Simulation summary

Crystal & Case & Method & Remark & Result \\
\hline
non-crystalline InGaZnO4 formed by cooling at 270 kelvin per picosecond & O atom (neighbours Zn at 1.93 Å (which has 4 O), Zn at 1.99 Å (5 O), Zn at 2.03 Å (6 O), In at 2.09 Å (5 O)), melt-quench model no. 7, without defects & r2SCAN ΔSCF & not checked against measurements; a learned potential made the glass & ΔBE(O 1s) relative to the O mean in the defect-free film -0.11 eV \\
amorphous In-Ga-Zn oxide (In:Ga:Zn = 4:2:3) & O atom (of a hydroxyl; neighbours Zn at 1.94 Å (which has 4 O), In at 2.15 Å (5 O); H at 0.971 Å; 0.97 Å from the defect) at an O vacancy holding two H (charge +2; as one H on metal and a hydroxyl; the missing O was bonded to 1 In, 1 Ga and 2 Zn; nearest metals Ga at 1.8 Å, Zn at 2.1 Å, In at 2.5 Å, Zn at 2.9 Å and Zn at 3.5 Å) & HSE06 ΔSCF on r2SCAN geometries & a learned potential made the glass; without the cell's charged background, about 0.2 eV higher per unit of positive charge & ΔBE(O 1s) relative to the O mean in the defect-free film 2.14 eV \\
a-HfO2 with OH coverage of 6.7 nm⁻² & O atom (bonded to H and C, and to Hf of the surface; donating an H bond to O) of intact adsorbed MeOH, areal coverage of 0.84 per square nanometer & PBEsol ΔSCF on r2SCAN+rVV10 geometries & not checked against measurements; one small patch, and a learned potential made the glass & chemical shift ΔEb of the O 1s binding energy relative to O bound to H and C in gaseous methyl alcohol -1.52 eV \\
amorphous Ga-Zn-O with Ga:Zn = 1:1 & O atom (neighbours Ga at 1.94 Å (which has 4 O), Zn at 2.05 Å (4 O), Zn at 2.09 Å (5 O), Zn at 2.10 Å (5 O)), melt-quench model no. 1, without defects & LAK ΔSCF on r2SCAN geometries & not checked against measurements; a learned potential made the glass & ΔBE(O 1s) relative to the O mean in the defect-free film -0.13 eV \\